First-principles data

rocksalt MgO, complex formed by gallium incorporated on the magnesium sublattice and lithium incorporated on the magnesium sublattice (GaMg–LiMg), charge +1, spin 1/2, about Cs symmetry, nucleus: O with 5 Mg at 2.14 to 2.22 Å and 1 Li at 2.31 Å, with the most spin by PBEsol on HSE06 geometries (remark: HSE06, which gave the structure, may spread the hole too far) => isotropic ¹⁷O hyperfine constant A_iso -14.3 MHz, anisotropic ¹⁷O hyperfine coupling constant b (A∥ = a + 2b) -50.3 MHz, eQV_zz/h at the ¹⁷O nucleus -6.13 MHz, Voronoi spin population of the atom 0.341 electrons
bare α-quartz SiO2(0001), closed by siloxane bridges, reaction SiH2(NEt2)2 → SiH2(NEt2)* + NEt2* (dissociative adsorption), 1.44 nm² cell by r2SCAN+rVV10 (remark: the saddle may be that of another motion) => ZPE(TS) − ZPE(adsorbed reactants) -0.01 eV, zero-point energy correction to the transition-state energy relative to the separated reactants -0.01 eV
the gas-phase protolysis Nb(OH)3Cl2 + H2O → Nb(OH)4Cl + HCl by CCSD(T)//ωB97X-D3(BJ) (remark: the same calculation in ωB97M-V missed its lab check on activation energies; DFT didn't confirm the whole path; its basis overbinds saddles with such heavy atoms, so the barrier is probably too low) => ΔHTS (298 K, singlet, step 1 of 2, vs. separated reactants) -2.1 kJ/mol
the aqueous cleavage of the Si-N bond of Si(OH)3-NHSi(OH)3 (a cluster model of silicon nitride) by HF2⁻ with NH4⁺, 3 further explicit waters, etchant at 1 mol/L, its parts already together, associative path by ωB97M-V/SMD//B3LYP-D4 (remark: this method missed its lab check; ωB97M-V's Si-N barriers are far below those from measured etch rates) => overall free-energy barrier ΔG‡ (25 °C, largest climb from the reactants or any earlier minimum) 48.7 kJ/mol, log10 of the reaction rate per bond in 1/s from the Eyring equation at 25 °C with the preassociated etchant complex at 1 M 4.3
Pd in place of one Ni atom 1.6 Å below the Ni/Si-terminated NiSi(010) surface, axes b < a < c by rev-vdW-DF2 (remark: this method missed its lab check on pure metals) => energy to replace one nickel atom with palladium, using solid palladium and ferromagnetic solid nickel as reservoirs 0.23 eV, E_segr from a like site at 5.0 Å depth to this site (negative if exothermic) 0.01 eV
Ta(110) (clean surface), surface Ta atom (bonded to 2 H and 10 Ta; level with the adsorbate-free surface's top heavy atom; one of 3 alike) beside reacted trisilylamine (split into H3NSi3 (on Ta) and 6 × H (on Ta)), at a coverage of 0.81/nm² by r2SCAN on r2SCAN+rVV10 geometries (remark: other products may be lower) => ground-state partial charge on Ta from Bader analysis 0.27 e, net Bader charge of the core-ionized tantalum atom, core-hole charge included -0.45 e, initial-state Ta 4f7/2 CLS range over like atoms (max − min) 0.09 eV
reaction Al(CH3CH(CH2)CH3)2(acac)* → Al(CH3CH(CH2)CH3)2* + acac* on Al/Cu-terminated θ-CuAl2(101), acac: acetylacetonate by RPBE//rev-vdW-DF2 (remark: the top lies below the separated reactants or products) => apparent activation barrier, referenced to the gas-phase reactant 0.83 eV
SiCl4 adsorbate on the Si termination of NiSi2(111) with an existing PF3 adlayer (1.7 PF3 nm⁻²), periodic surface cell of 1.15 square nanometres by RPBE//rev-vdW-DF2 (remark: the same calculation in rev-vdW-DF2 missed its lab check on clean surfaces) => ΔE_ads (negative for stable adsorption) 0.22 eV, ΔE_ads relative to the clean surface (positive = weaker adsorption) -0.01 eV
As vacancy near the pseudomorphic In0.5Al0.5As/In0.5Ga0.5As(001) interface, 8.1 Å into the In0.5Al0.5As from interface 2, at a site bonded to 2 Al + 2 In, Fermi level at the VBM of In0.5Ga0.5As, against grey As by r²SCAN (remark: one site in one model; not checked against measurements) => formation energy of the +1 charge state 2.80 eV, formation energy of the 0 charge state 3.38 eV, formation energy of the -1 charge state 3.86 eV
α-Al2O3, complex formed by chlorine incorporated on the oxygen sublattice and gallium incorporated on the aluminum sublattice (ClO–GaAl), charge 0, spin 1/2, about C1 symmetry, nucleus: Al with 5 O at 1.78 to 2.00 Å and 1 Cl at 2.13 Å, 4.18 Å from the atom with the most spin by DD-PBE0 on HSE06 geometries (remark: this charge is never the stable one; the isotropic part lacks core polarization) => a_iso(²⁷Al) 10.9 MHz, ²⁷Al anisotropic hyperfine constant b (A∥ = a + 2b) 0.65 MHz
NH2/NH-terminated amorphous Si3N4 after structural rearrangement, one impact of a neutral 5 eV Cl atom, incident along the normal, aimed at a point 0.1 Å from the highest Si atom, on a line that passes 0.60 Å from H 0.7 Å above the top and 0.66 Å from N at the top, slab at 0 K by r2SCAN molecular dynamics (remark: the total energy wasn't well conserved; one trajectory, not a mean; a learned potential made the glass) => final kinetic energy of the remaining atoms after 309 fs 2.47 eV, potential-energy increase ΔEp in the final frame, at 309 fs 0.80 eV, energy transferred to the surrounding solid, modelled by damping, over the full 309 fs trajectory 1.85 eV
amorphous Si2N2O with 1.7 NH2, 3.4 OH and 3.4 NH per nm², etch step (*N)(*O)2Si(NH2) + H2O(g) → (*N)(*O)2Si(OH) + NH3(g) (H2O replacing NH2), at the Si that starts bonded to O at 1.63, O at 1.64, N at 1.71 and N at 1.72 Å, whose 1.71 Å bond breaks, 1.18 nm² cell by HSE06-D3(BJ)//r2SCAN+rVV10 (remark: r2SCAN+rVV10 missed its lab check on barriers; its edge-sharing tetrahedra may be unusually reactive; one patch of a glass that a learned potential made; one site of one small amorphous model; the surface is metastable, as it has a lower form) => activation barrier relative to the adsorbed reactants 1.44 eV, TS energy relative to isolated reactants 0.58 eV, energy barrier for the back reaction from the adsorbed product complex 1.48 eV
amorphous In-Ga-Zn-O (In:Ga:Zn = 2:3:1), Ga atom (bonded to 5 O; 2.92 Å from the defect) at an O vacancy holding one H (charge -1; as H on metal; the missing O was bonded to 2 In, 1 Ga and 1 Zn; nearest metals In at 1.7 Å, Zn at 2.2 Å, Ga at 2.3 Å, In at 3.1 Å and Ga at 3.4 Å) by r²SCAN (remark: such values missed their lab check; a learned potential made the glass; it may ionize in a larger cell; metals trap two of the electrons, and in HSE06 such forms are almost never as stable as charge +1) => ⁷¹Ga quadrupolar coupling constant C_Q 11.8 MHz, quadrupole asymmetry parameter η 0.84
single W adatom on a 1-ML pseudomorphic Rh overlayer on Cu(111) by r2SCAN+rVV10 (remark: not checked against measurements; the program warned about an electronic state; the slab's magnetism may be an artefact; the added element's arrangement is assumed) => lowest hopping diffusion barrier 0.254 eV, adatom–surface atom exchange barrier, Eex 0.597 eV
Si-rich hydrogenated amorphous silicon nitride (a-SiN:H, 13 at.% H, Si52N56H16 supercell), reaction Si-H + H2 → Si-H + H2 of one molecule with one Si-H bond, typical bond, 1.49 Å, Si bonded to 1 H, 1 N, 2 Si, leaving H bonded to 1 Si by r2SCAN+rVV10 (remark: the glass is a bond-switching model; an exchange, so it measures only a rearrangement of the glass) => zero-point vibrational energy correction to ΔE_rxn (from the separated molecule and glass, by-product taken out to the gas phase) 0.00 eV
wurtzite GaN [P6_3mc], complex formed by scandium incorporated on the gallium sublattice and silicon incorporated on the gallium sublattice (ScGa–SiGa), charge +1, atom: Si with 4 N at 1.75 to 1.79 Å, part of the defect by HSE06 ΔSCF on r2SCAN geometries (remark: such values missed their lab check; the frozen core may make Si's shifts 10 to 20% too large) => Si 2p XPS chemical shift vs. Si on the Ga site (q = +1) -0.08 eV